Crystal & Space group & Case & Method & Remark & Result \\
\hline
Sr₃Bi₂O & Cmcm & (110) surface plane, t_film = 3.8 Å & HSE06 & - & density of states within about 0.2 eV of the Fermi energy 1.000 states/eV per atom \\
Mg₂Y₃Ag & P4/mmm & (110) surface plane, t_film = 5.2 Å & HSE06 & doubtful & density of states within about 0.2 eV of the Fermi energy 1.044 states/eV per atom \\
Ti₂MoAu & P4/mmm & (110) surface plane, t_film = 6.8 Å & HSEsol & - & density of states within about 0.2 eV of the Fermi energy 0.513 states/eV per atom \\
BaTiH4 & R-3m & (11-20) surface, 3.4 Å film & r²SCAN & - & density of states within about 0.2 eV of the Fermi energy 0.633 states/eV per atom \\
BaSnCuSe3 & - & (001) film, about 9 Å thick (on the ordered crystal's own axes) & LDA & - & density of states within about 0.2 eV of the Fermi energy 0.577 states/eV per atom \\
CrCoPt₂ & I4/mmm & (100) surface plane, t_film = 5.6 Å & r²SCAN & not the ground state & density of states within about 0.2 eV of the Fermi energy 0.815 states/eV per atom; spin polarization P close to the Fermi level 10.49 %; maximum local spin moment 3.680 μ_B \\
Ca₃Mg₂In₃ & Immm & (100) surface plane, t_film = 11.7 Å & r²SCAN & - & density of states within about 0.2 eV of the Fermi energy 0.576 states/eV per atom \\
Zr₃Fe₂Cu & - & slab cut parallel to the (110) plane, ~9 Å thick, outermost Cu replaced by Zn & PBEsol & - & density of states within about 0.2 eV of the Fermi energy 0.819 states/eV per atom \\
CaCu₂Al₂ & P4/nmm & - & HSE06 & doubtful & density of states within about 0.2 eV of the Fermi energy 0.381 states/eV per atom \\
Fe₃Co₄ & I4/mmm & (001) surface plane, t_film = 9.8 Å & PBEsol & - & density of states within about 0.2 eV of the Fermi energy 0.527 states/eV per atom; spin polarization P close to the Fermi level -38.85 %; maximum local spin moment 2.713 μ_B \\
Ti₂CrIr & Fm3̄m & (110) surface plane, t_film = 4.3 Å & r²SCAN & - & density of states within about 0.2 eV of the Fermi energy 0.833 states/eV per atom; spin polarization P close to the Fermi level -6.11 %; maximum local spin moment 3.599 μ_B \\
ZrIrGa₂ & Cmcm & (001) surface plane, t_film = 12.8 Å & PBEsol & doubtful & density of states within about 0.2 eV of the Fermi energy 0.303 states/eV per atom \\
LaZnAl & C2/m & (110) surface plane, t_film = 15.8 Å & MS1 & - & density of states within about 0.2 eV of the Fermi energy 0.560 states/eV per atom \\
Sc₃Pd₂Zn & P4/mmm & (110) surface plane, t_film = 9.3 Å & r2SCAN-L & - & density of states within about 0.2 eV of the Fermi energy 0.799 states/eV per atom \\
Ta₂WMo₂ & Fmm2 & (010) surface plane, t_film = 9.1 Å & PBEsol & - & density of states within about 0.2 eV of the Fermi energy 0.771 states/eV per atom \\
Ag₅Al₄ & I4/mmm & (100) surface plane, t_film = 8.7 Å & vdW-DF-cx & - & density of states within about 0.2 eV of the Fermi energy 0.337 states/eV per atom \\